Computed values

Compound; Symmetry; Functional; Result; experiment
Sn3N4; P31c; SevenNet-l3i5 (machine-learned potential); "shear modulus (Hill average) 41.99 GPa; Young's modulus (Hill average) 111.4 GPa; elastic constant C11 166.0 GPa; elastic constant C12 81.21 GPa; elastic constant C13 73.86 GPa; elastic constant C33 170.2 GPa"; Sn3N4 (γ, spinel, Fd-3m): shear modulus = 64 GPa (nanoindentation)
Cs2VPbI6; Fm-3m; PET-OMat-S (machine-learned potential); "shear modulus (Hill average) 8.61 GPa; Young's modulus (Hill average) 22.30 GPa; elastic constant C11 38.09 GPa; elastic constant C12 8.10 GPa; elastic constant C44 5.84 GPa"; -
HfSn3S2Se6; P3m1; SevenNet-l3i5+D3(BJ) (machine-learned potential); "shear modulus (Hill average) 17.33 GPa; Young's modulus (Hill average) 44.27 GPa; elastic constant C11 98.08 GPa; elastic constant C12 37.38 GPa; elastic constant C13 15.39 GPa; elastic constant C33 28.83 GPa"; -
NaBaTiBiO6; F-43m; GGA-PBE; "shear modulus (Hill average) 65.95 GPa; Young's modulus (Hill average) 169.9 GPa; elastic constant C11 259.1 GPa; elastic constant C12 71.14 GPa; elastic constant C44 51.87 GPa"; -
MgTaReZn; F-43m; MACE-MPA-0 (machine-learned potential); "shear modulus (Hill average) 48.15 GPa; Young's modulus (Hill average) 131.5 GPa; elastic constant C11 189.2 GPa; elastic constant C12 148.9 GPa; elastic constant C44 85.02 GPa; Poisson's ratio (Hill average) 0.365"; -
Si-I; -; spline MEAM (force field); "shear modulus (Hill average) 48.19 GPa; Young's modulus (Hill average) 124.5 GPa; elastic constant C11 141.5 GPa; elastic constant C12 78.74 GPa; elastic constant C44 64.27 GPa; Poisson's ratio (Hill average) 0.292"; shear modulus = 66.2 GPa, Young's modulus = 179 GPa (single crystal, 298 K, whisker), C11 = 165.64 GPa (single crystal, 298 K, pure, ultrasonic), C12 = 63.93 GPa (diamond, 293 K), C44 = 79.6 GPa (single crystal, 298 K, adiabatic), Poisson's ratio = 0.22 (diamond, single crystal)
Hf2Zr2TiS10; R-3m; SevenNet-l3i5 (machine-learned potential); "shear modulus (Hill average) 43.84 GPa; Young's modulus (Hill average) 115.2 GPa; elastic constant C11 283.2 GPa; elastic constant C12 102.2 GPa; elastic constant C13 64.11 GPa; elastic constant C33 85.13 GPa"; -
Ga4TeSe2S; P3m1; PET-OMat-S+D3(BJ) (machine-learned potential); "shear modulus (Hill average) 17.59 GPa; Young's modulus (Hill average) 44.25 GPa; elastic constant C11 85.59 GPa; elastic constant C12 22.88 GPa; elastic constant C13 10.13 GPa; elastic constant C33 40.02 GPa"; -
SnCd2SeTe2; Imm2; SevenNet-0 (machine-learned potential); "shear modulus (Hill average) 16.33 GPa; Young's modulus (Hill average) 43.63 GPa; Poisson's ratio (Hill average) 0.336; longitudinal speed of sound in a polycrystal 3.157 km/s; transverse speed of sound in a polycrystal 1.571 km/s; elastic Debye temperature 172.1 K"; -
ZnHgSTe; R3m; Stillinger-Weber (force field); "shear modulus (Hill average) 23.82 GPa; Young's modulus (Hill average) 63.66 GPa; elastic constant C11 99.97 GPa; elastic constant C12 49.97 GPa; elastic constant C13 45.31 GPa; elastic constant C33 102.2 GPa"; -
In4PN3; P-43m; r2SCAN meta-GGA; "shear modulus (Hill average) 44.85 GPa; Young's modulus (Hill average) 118.9 GPa; elastic constant C11 150.1 GPa; elastic constant C12 94.99 GPa; elastic constant C44 62.18 GPa; Poisson's ratio (Hill average) 0.325"; -
YSc2InN4; Cccm; PET-OMAD-S (machine-learned potential); "shear modulus (Hill average) 118.1 GPa; Young's modulus (Hill average) 290.9 GPa; highest zone-centre vibration of the computed cell 609.2 cm⁻¹; energy relative to the I-4m2 order -8.574 meV/atom"; -
zinc blende AlN; -; optB86b-vdW; "shear modulus (Hill average) 121.6 GPa; Young's modulus (Hill average) 303.0 GPa; elastic constant C11 287.1 GPa; elastic constant C12 154.4 GPa; elastic constant C44 182.3 GPa"; AlN (P63mc): shear modulus = 131 GPa, Young's modulus = 340 GPa (98% AlN ceramic)
CuPb3Se2Te2; Pm; SevenNet-0 (machine-learned potential); "shear modulus (Hill average) 13.78 GPa; Young's modulus (Hill average) 36.69 GPa; Poisson's ratio (Hill average) 0.331; longitudinal speed of sound in a polycrystal 2.733 km/s; transverse speed of sound in a polycrystal 1.373 km/s; elastic Debye temperature 145.7 K"; -
ordered InAs0.6Sb0.4; I-4m2; MACE-MPA-0 (machine-learned potential); "shear modulus (Hill average) 18.51 GPa; Young's modulus (Hill average) 49.02 GPa; elastic constant C11 78.15 GPa; elastic constant C12 22.86 GPa; elastic constant C13 39.29 GPa; elastic constant C33 58.57 GPa"; -
Nb6BiSb; Pm-3; PET-OMAD-S (machine-learned potential); "shear modulus (Hill average) 74.24 GPa; Young's modulus (Hill average) 193.4 GPa; elastic constant C11 285.7 GPa; elastic constant C12 101.9 GPa; elastic constant C44 64.35 GPa"; -